V_O + 2 F near the a-ZrO₂/a-SiO₂ interface, at a depth of 0.3 Å in amorphous ZrO₂ from interface 1; HISS (remark: one site in one model; not checked against measurements); binding energy of 2 F relative to free atoms (positive = bound), in charge state 0 before and after: 11.15 eV; binding energy of 2 F relative to free atoms (positive = bound), with the Fermi level at the conduction band minimum of amorphous ZrO₂: 11.15 eV
V_O–2F complex near the HfO₂/Ge(001) interface, 0.4 Å deep in a-HfO₂ from interface 1 (top (001) surface of Ge); HISS (remark: one site in one model; includes a wider rearrangement of the stack; not checked against measurements); binding energy of 2 F relative to free atoms (positive = bound), in charge state 0 before and after: 10.24 eV; binding energy of 2 F relative to free atoms (positive = bound), in charge state -1 before and after: 10.43 eV; binding energy of 2 F relative to free atoms (positive = bound), in charge state -2 before and after: 10.40 eV; Eb(2 F), free-atom reference, positive if bound, EF at EV(Ge): 10.24 eV; Eb relative to 2 isolated F atoms (Eb > 0 if bound), EF at midgap of Ge: 10.24 eV; binding energy of 2 F atoms with respect to free atoms, positive for bound, Fermi level at the Ge conduction-band edge: 10.24 eV